DFT results

Calculations on the SiHOC(CF3)(CHC(CF3)(O)) adsorbate on Ir(100) with rev-vdW-DF2 yield a nearest surface Ir distance from adsorbate O of 2.03 Å, a nearest surface Ir distance from adsorbate C of 2.13 Å, a nearest surface Ir distance from adsorbate Si of 2.35 Å, a longest intra-adsorbate O-C bond length of 1.39 Å, a longest C-C bond length in the adsorbate of 1.55 Å and a r(O–Si) within the adsorbate of 1.68 Å.
Calculations on an N atom (in C6H18N3Zr; bonded to 2 C and Zr; one of 3 alike) of the adsorbed product of the step N-H* + Zr(NMe2)4 → N-Zr(NMe2)3* + HNMe2 on α-cristobalite SiO2(101) surface with 4.9 NH2 groups per nm² (adsorbate coverage of 0.61 per nm²) with PBEsol ΔSCF on r2SCAN+rVV10 geometries (remark: not checked against measurements; one of several forms of this termination; the surface is metastable, as it has a lower form; the product may have lower forms) yield a N 1s CLS (reference: N coordinated to 2 C and 1 Zr in a free Zr(NMe2)4 molecule) of -0.97 eV.
With ωB97M-V/SMD//B3LYP-D4, we obtain for the first transition state in the aqueous cleavage of the Ti-O bond of Ti(OH)3-OSi(OH)3 (a cluster model of a silicate of Ti) by HF (3 further explicit waters, etchant at 1 mol/L, a path on which the metal first binds the new group; at this point: Ti-F forms) a Ti–O(leaving group) Wiberg bond index of 0.77, an IAO partial charge of the central Ti of 1.41 e, a leaving O atom charge (IAO) of -0.94 e and a Wiberg bond index of the forming Ti–F bond of 0.15.
With HSE06 on r2SCAN geometries, we obtain for an O atom (bonded to 2 In and 2 Ga; 2.84 Å from the defect) at interstitial H (charge +1; as a hydroxyl; nearest metals Ga at 2.4 Å, Ga at 2.5 Å, In at 2.7 Å, Ga at 2.9 Å and Ga at 3.0 Å) in amorphous In-Ga-Zn oxide (In:Ga:Zn = 2:3:1) (remark: such values missed their lab check; a learned potential made the glass; the sign means little, as η is near 1) a ¹⁷O NMR quadrupolar coupling parameter C_Q of -2.39 MHz.